1. Ge2Sc2Te5 [P-3m1], +3% uniaxial strain along [1-100], other dimensions held: DFT (LDA) hole effective mass mh* harmonically averaged over directions 0.572 m₀, E_strain 6.428 meV atom⁻¹, uniaxial stress (tension positive) 2.457 GPa
2. ordered Mg0.5Cd0.5Te [P3m1, #156], under 8 GPa: DFT (PBEsol) hole effective mass mh* harmonically averaged over directions 0.328 m₀